Li7N2F [Cm] / r2SCAN / E_f -0.92 eV per atom
AcCuGe [P63/mmc] / r2SCAN / E_f -0.68 eV per atom
Ba2MnO6Re [No. 225] / r2SCAN / average volume per atom 13.6 Å^3/atom
CaFe2O6Sn [No. 15] / r2SCAN / E_f -2.08 eV per atom
CsLi2FeF6 [Immm] / r2SCAN+U / E_f -2.94 eV per atom
CuPN2 [I-42d] / HSE06 / magnetic moment per atom 0.00 Bohr magnetons per atom
AsFeMn2O6 [No. 2] / r2SCAN+U / theoretical density 4.67 g/cm3 / energy relative to the most stable decomposition products 27 meV atom⁻¹
Cs2N2SZn3 [No. 15] / r2SCAN / magnetic moment per atom 0.00 Bohr magnetons per atom
CuOPTh [No. 129] / r2SCAN / compression modulus 146 GPa
Ba2MnTeO6 [Fm-3m] / PBE / theoretical density 6.52 g/cm3 / energy relative to the most stable decomposition products 131 meV atom⁻¹ / cohesive energy of the solid 4.87 eV per atom / D(EF) 0.06 per eV per atom
AgBr6K2Pd [No. 14] / r2SCAN+rVV10 (remark: the magnetic order is undecided) / maximum magnetic moment on an individual atom 0.38 Bohr magnetons / magnetisation μ0M 0.03 T / Fermi-level spin polarization magnitude 28 % / FM stabilisation energy against the most favourable competing order 3 meV per magnetic atom
cubic Laves phase HoPt2 / PBE (remark: 4f moments left out) / magnetic moment per atom 0.00 Bohr magnetons per atom; vs experiment: saturation moment per atom = 2.96 μB
Ge2Te3 [No. 43] / r2SCAN+rVV10 / average volume per atom 34.8 Å^3/atom
Ba2AuGe3 [Fmmm] / r2SCAN / E_f -0.73 eV per atom
AlHfO6Ta [No. 163] / PBE / E_f -2.98 eV per atom
CoGeTa [No. 62] / r2SCAN / magnetic moment per atom 0.00 Bohr magnetons per atom
Br4O3S2 [No. 2] / r2SCAN+D4 / average volume per atom 26.4 Å^3/atom
AsCuSr [No. 194] / PBE / magnetic moment per atom 0.00 Bohr magnetons per atom
NTi2Zn MAX phase / r2SCAN / average volume per atom 13.0 Å^3/atom
Mn2S3SeSn [No. 38] / a study of an altermagnet's splitting in HSE06 (with r2SCAN's k-mesh correction) / average altermagnetic spin splitting (HSE06) 0.092 eV
AgLaNb2O7 [No. 119] / r2SCAN / E_f -2.78 eV per atom
Ra2CrTaO6 [Fm-3m], transition: Néel / r2SCAN+U fit to orders / Weiss temperature θ from a fit to spin-configuration energies -91 K
Mn2OS [P-4m2] / PBE / E_f -1.01 eV per atom
RbNaFe2O4 [P21] / r2SCAN / maximum magnetic moment on an individual atom 3.51 Bohr magnetons / magnetisation μ0M 0.00 T / FM stabilisation energy against the most favourable competing order -456 meV per magnetic atom